Simulation summary

## α-AlF3(01-12) at its sixfold site, reaction Al(dmae)2* + F* + Hdmae(g) → Al(dmae)3* + HF(g) (dmae = 2-dimethylaminoethoxide) at a top Al atom (originally bonded to 6 F), 1.92 nm² cell
rev-vdW-DF2//r2SCAN+rVV10 results
remark: not checked against measurements; a state may be metastable; crowded by its periodic images
ΔE_rxn for the ligand-uptake step: 0.25 eV

## GaN(0001):Cl (3 Cl per 4 top Ga), reaction Ga* + Cl* + CH3OH(g) → Ga(OCH3)* + HCl(g) at a top Ga atom (originally bonded to 3 N and 2 Cl), 1.05 nm² slab cell
ωB97M-V//r2SCAN+rVV10 results
remark: not checked against measurements; the polar slab has an unscreened field
ΔE_rxn for the ligand-uptake step: 0.03 eV

## fluorinated m-HfO2(-111) with 18.3 F/nm², reaction Hf(NH2)3* + F* + NH3(g) → Hf(NH2)4* + HF(g) at a top Hf atom (originally bonded to 6 F; already out on the surface, 6.3 Å from its lattice site), on a reconstructed surface, cell area 1.31 nm²
rev-vdW-DF2//r2SCAN+rVV10 results
remark: not checked against measurements; the surface has many rebuilt forms, and lower ones may exist; the surface is metastable, as it has a lower form
ΔE_rxn for the ligand-uptake step: 0.99 eV

## β-ZrF4(100) with one added ZrF4 unit, reaction Zr* + CH3CN(g) → Zr(CH3CN)* at the added Zr atom (originally bonded to 6 F), 1.54 nm² slab cell
HSE06-D3(BJ)//r2SCAN+rVV10 results
remark: not checked against measurements
ΔE_rxn for the ligand-uptake step: -1.49 eV

## CuCl(110), reaction Cu* + Cl* + Hhfac(g) → Cu(hfac)* + HCl(g) at a top Cu atom (originally bonded to 3 Cl), 1.60 nm² slab cell
HSE06-D3(BJ)//r2SCAN+rVV10 results
remark: not checked against measurements; the whole slab distorted, so it may not be the real surface
ΔE_rxn for the ligand-uptake step: 1.02 eV

## GaF3(01-12) at its fivefold site, reaction Ga(NH2)2* + F* + NH3(g) → Ga(NH2)3* + HF(g) at a top Ga atom (originally bonded to 5 F), 2.01 nm² cell
RPBE//r2SCAN+rVV10 results
remark: not checked against measurements; a state may be metastable
ΔE_rxn for the ligand-uptake step: 0.53 eV

## (10-14) NiCl2 with one additional NiCl2 unit, reaction Ni(THF)* + THF(g) → Ni(THF)2* at the added Ni atom (originally bonded to 4 Cl), 1.44 nm² slab cell
rev-vdW-DF2//r2SCAN+rVV10 results
remark: not checked against measurements
ΔE_rxn for the ligand-uptake step: -1.03 eV

## surface-fluorinated rutile-type SnO2(110) with an areal F density of 9.3 nm⁻², reaction Sn* + F* + C2H6(g) → Sn(C2H5)* + HF(g) at a top Sn atom (originally bonded to 5 O and 1 F), 1.29 nm² slab cell
HSE06-D3(BJ)//r2SCAN+rVV10 results
remark: not checked against measurements; a state may be metastable; sensitive to the slab's thickness
ΔE_rxn for the ligand-uptake step: 0.28 eV

## adsorbate-free NiO(100), reaction Ni* + Htfac(g) → Ni(tfac)* + H* (on O) (tfac = trifluoroacetylacetonate) at a top Ni atom (originally bonded to 5 O), 1.38 nm² slab cell
r2SCAN+rVV10 results
remark: not checked against measurements
ΔE_rxn for the ligand-uptake step: -1.71 eV

## LiF(100), reaction Li* + F* + iPrOH(g) → Li(OiPr)* + HF(g) at a top Li atom (originally bonded to 5 F), 1.18 nm² slab cell
r2SCAN+rVV10 results
remark: not checked against measurements
ΔE_rxn for the ligand-uptake step: 1.01 eV

## (110) surface of α-PdCl2, reaction Pd* + Cl* + H(Me2amd)(g) → Pd(Me2amd)* + HCl(g) (Me2amd = N,N'-dimethylacetamidinate) at a top Pd atom (originally bonded to 4 Cl), 1.55 nm² slab cell
rev-vdW-DF2//r2SCAN+rVV10 results
remark: not checked against measurements
ΔE_rxn for the ligand-uptake step: 0.19 eV

## fluorinated α-Al2O3(0001), with 10.2 F per nm², reaction AlBr* + F* + SiBr4(g) → AlBr2* + SiFBr3(g) at a top Al atom (originally bonded to 3 F and 3 O), in a rebuilt form of the surface, 1.37 nm² cell
rev-vdW-DF2//r2SCAN+rVV10 results
remark: not checked against measurements; the surface has many rebuilt forms, and lower ones may exist
ΔE_rxn for the ligand-uptake step: -0.01 eV